[RPBE//r²SCAN+rVV10] hydroxylated α-cristobalite SiO2(101) with 4.9 single silanols per nm², reaction O-Hf(C5H5)(NMe2)2* + H → O-Hf(C5H5)(NMe2)* + HNMe2 (ligand's removal by a hydrogen atom; following O-H* + HfCp(NMe2)3 → O-Hf(C5H5)(NMe2)2* + HNMe2; the grafted Hf is bonded to one O of the surface), lateral cell area of 1.63 nm² (remark: not checked against measurements): transition-state energy (relative to the separated reactants) = -0.14 eV
[HSE06-D3(BJ)//r²SCAN+rVV10] a-Al2O3 with a surface OH coverage of 7.2 per nm², reaction Mo(CO)6 → Mo(CO)5* + CO at a full inhibitor layer of butyl(dimethylamino)dimethylsilane (bound by SiMe2(nBu)(NMe2) + H* → SiC6H15* + C2H7N; 2.7 per nm²), less one molecule per cell,, slab cell with a surface area of 1.11 nm² (remark: not checked against measurements; one patch of a glass that a learned potential made; the reference layer relaxed to a lower form; the slab has a lower form): transition-state energy (relative to the separated reactants) = 1.20 eV, activation barrier (from the adsorbed state) = 1.75 eV, reaction energy (from the separated reactants to the adsorbed products) = 0.20 eV, reaction energy (from the separated reactants to the separated products) = 0.37 eV
[rev-vdW-DF2//r²SCAN+rVV10] bare W(110), reaction Ru(tmm)(CO)3 → C7H5O3Ru* + H* (by C-H scission; Ru(tmm)(CO)3 = tricarbonyl(trimethylenemethane)ruthenium) at a full inhibitor layer of (dimethylamino)trimethylsilane (bound by SiMe3(NMe2) → SiC5H14N* + ½ H2; 2.0 per nm²), 1.48 nm² cell (remark: not checked against measurements): transition-state energy (relative to the separated reactants) = 0.79 eV, activation barrier (from the adsorbed state) = 1.07 eV, shift of the transition-state energy by the inhibitor (inhibited less uninhibited surface, each at its best site) = 5.79 eV, reaction energy (from the separated reactants to the adsorbed products) = 0.01 eV
[rev-vdW-DF2//r²SCAN+rVV10] clean Mo(110) surface, reaction Mo(PhEt)2 → C16H19Mo* + H* (by C-H scission; Mo(PhEt)2 = bis(ethylbenzene)molybdenum) at a full inhibitor layer of aniline (bound by aniline → C6H6N* + ½ H2; 2.6 per nm²), less one molecule per cell,, slab cell with a surface area of 1.54 nm² (remark: not checked against measurements; a spectator ligand has slipped on or left its metal; a structure isn't fully relaxed): transition-state energy (relative to the separated reactants) = -1.15 eV, shift of the transition-state energy by the inhibitor (inhibited less uninhibited surface, each at its best site) = 1.93 eV, reaction energy (from the separated reactants to the adsorbed products) = -2.20 eV
[optB88-vdW//r²SCAN+rVV10] non-crystalline Si3N4 with 4.3 surface NH2 and 4.3 surface NH per square nanometer, reaction [C2H3O2]* + Hf(NO3)4 → NO3* + [C2H3O2]Hf(NO3)3 at a full inhibitor layer of acetic acid (bound by AcOH + NH2* → C2H3O2* + NH3; 4.3 per nm²), less one molecule per cell,, slab cell with a surface area of 1.16 nm² (remark: not checked against measurements; from a constrained structure, not a true saddle; its edge-sharing tetrahedra may be unusually reactive; one patch of a glass that a learned potential made; the slab has a lower form): transition-state energy (relative to the separated reactants) = 0.60 eV, activation barrier (from the adsorbed state) = 2.10 eV
[ωB97M-V//r²SCAN+rVV10] amorphous HfO2 with 6.7 OH per nm², reaction O-H* + HfCp(NMe2)3 → O-Hf(C5H5)(NMe2)2* + HNMe2 (HfCp(NMe2)3 = (cyclopentadienyl)tris(dimethylamido)hafnium) at a full inhibitor layer of benzenethiol (bound by PhSH + OH* → C6H5S* + H2O; 4.2 per nm²), less one molecule per cell,, 1.19 nm² cell (remark: not checked against measurements; a surface atom is drawn up, over an unknown barrier; from a constrained structure, not a true saddle; one patch of a glass that a learned potential made; the true top may be higher): transition-state energy (relative to the separated reactants) = -0.23 eV, activation barrier (from the adsorbed state) = 0.86 eV, shift of the transition-state energy by the inhibitor (inhibited less uninhibited surface, each at its best site) = 1.58 eV
[rev-vdW-DF2//r²SCAN+rVV10] bare Ru(0001), reaction RuO4 → RuO3* + O* at a full inhibitor layer of trimethoxy(propyl)silane (bound by Si(nPr)(OMe)3 → SiC6H15O3* + ½ H2; 1.9 per nm²), less one molecule per cell,, 1.57 nm² cell (remark: not checked against measurements; an unconfirmed saddle): transition-state energy (relative to the separated reactants) = -4.99 eV, shift of the transition-state energy by the inhibitor (inhibited less uninhibited surface, each at its best site) = -0.45 eV
[r²SCAN+rVV10] clean (100) surface of TiN, reaction [C6H6N]* + Ru(EtCp)2 → EtCp* + [C6H6N]Ru(EtCp) (Ru(EtCp)2 = bis(ethylcyclopentadienyl)ruthenium) at a full inhibitor layer of aniline (bound by aniline → C6H6N* + ½ H2; 4.5 per nm²), slab cell with a surface area of 1.78 nm² (remark: not checked against measurements; from a constrained structure, not a true saddle): transition-state energy (relative to the separated reactants) = 6.27 eV, activation barrier (from the adsorbed state) = 6.86 eV
[rev-vdW-DF2//r²SCAN+rVV10] bare Cu(111), reaction Ru(EtCp)2 → Ru(EtCp)* + EtCp* (Ru(EtCp)2 = bis(ethylcyclopentadienyl)ruthenium) at a full inhibitor layer of 1-octanethiol (bound by OctSH → C8H17S* + ½ H2; 6.1 per nm²), less one molecule per cell,, 1.48 nm² cell (remark: not checked against measurements; from a constrained structure, not a true saddle; the inhibitors move aside, over an unknown barrier): transition-state energy (relative to the separated reactants) = 5.88 eV, activation barrier (from the adsorbed state) = 6.46 eV, shift of the transition-state energy by the inhibitor (inhibited less uninhibited surface, each at its best site) = 5.78 eV